Calculated properties

We ran r2SCAN+rVV10 with HSE06 band edges on the cubic barium fluoride (111)/trigonal BaMg$_{2}$P$_{2}$(0001) heterojunction and found that its valence band step from BaMg$_{2}$P$_{2}$ to BaF$_{2}$ is -5.84 eV and its conduction band step from BaMg$_{2}$P$_{2}$ to BaF$_{2}$ is 1.24 eV.
When I4/mcm V5Si3(100) on I-42m Ag2BaGeS4(001) is calculated with r2SCAN+rVV10 (remark: this method failed a lab check: work of separation), the work of interfacial separation is 2.60 J/m2.
When a potassium niobate/BiY$_{0.75}$Al$_{0.25}$O$_{3}$ heterostructure, pseudomorphic on NdScO$_{3}$(001) is calculated with a dielectric-dependent hybrid+SOC (remark: this method failed a lab check: barrier for electrons), the conduction band step from KNbO3 to BiY0.75Al0.25O3 is 1.63 eV.
When a film of tetragonal zirconium silicate (100) on cubic zinc telluride (110) is calculated with r2SCAN+rVV10, the work of interfacial separation is 0.725 J/m2, the smallest cross-interface atomic separation is 2.04 Å and the interface dipole potential step ΔV is -0.189 eV.